{"compound": "ordered AlP0.25As0.75", "space_group": "Cm, monoclinic", "method": "DFT-r2SCAN", "remark": "doubtful", "effective mass of electrons [m_0]": 0.37}
{"compound": "ordered ZnSn0.5Si0.5O3", "space_group": "R3, rhombohedral", "system": "biaxially strained by +1.6% in the (0001) plane", "method": "rigid-ion Morse (force field)", "cell volume per atom [A^3/atom]": 10}
{"compound": "ordered Si0.5Sn0.5", "space_group": "R3m, rhombohedral", "system": "uniaxial strain ε = -2.25% along [11-20]", "method": "DFT-PBE", "cell volume per atom [A^3/atom]": 28}
{"compound": "HfTaCSi", "space_group": "R3m, rhombohedral", "system": "fixed HfWCSi cell", "method": "revTPSS", "density of states N(E) averaged over approximately E_F ± 0.2 eV [states/eV per atom]": 0.700, "avg. Fermi velocity v_F [10⁵ m/s]": 3.610}
{"compound": "cubic LaAlO3", "space_group": "Pm-3m", "system": "-2% biaxial strain in the (111) plane", "method": "DFT-PBEsol", "lowest q = 0 optical phonon frequency ν_opt (minus sign if imaginary) [cm⁻¹]": 150.0}
{"compound": "ordered Ba0.5Sr0.5TiO3", "space_group": "Fm-3m, cubic", "system": "+3% (001) biaxial strain, out-of-plane dimension fixed", "method": "DFT (LDA)", "mean nearest-neighbour distance [Å]": 2.148, "shortest bond length from Ti to its first coordination sphere [Å]": 1.955, "maximum first-shell Ti–neighbour separation r_max [Å]": 2.013}
{"compound": "alpha-V2O5", "system": "pressurized to 1 GPa", "method": "PBE+D3(BJ)", "ε_s": 19, "experiment": "V2O5 (Pmmn) at ambient pressure: static permittivity 13.8"}
{"compound": "Sr4TiCr2O10", "space_group": "Imm2, orthorhombic", "method": "PBE+U", "formation energy [eV/atom]": -3.0}